Calculated properties

| Crystal | Space group | Method | Theoretical bandgap [eV] |
|---|---|---|---|
| tetragonal CuIn$_3$ | P4/mmm | r2SCAN | 0.00 |
| Ba9V2O8(PO4)4 | P-3m1 | DD-r²SCANH with spin-orbit coupling | 7.09 |
| K2Li2TiSe4 | Ibam | HSE06 | 2.83 |
| orthorhombic As$_2$Na$_2$Pt | Cmcm | r²SCAN+rVV10 | 0.00 |
| trigonal Al$_2$As$_2$MgS$_2$Se$_2$ | P$\bar{3}$m1 | HSE06 | 1.61 |
| rhombohedral GeInTe$_3$ | R$\bar{3}$ | HSE06 | 1.00 |
| hexagonal Bi$_3$PZr$_5$ | P6$_3$/mcm | r2SCAN | 0.00 |
| half-Heusler HfIrSb | F-43m | DD-r²SCANH with spin-orbit coupling | 1.60 |
| half-Heusler CdLiSb | - | HSE06 | 0.98 |
| cubic perovskite CsH$_3$Mg | - | HSE06 | 2.84 |
| WCI2 | Imm2 | HSE06 | 0.00 |
| hexagonal TaTe | P6$_3$/m | optB86b-vdW | 0.00 |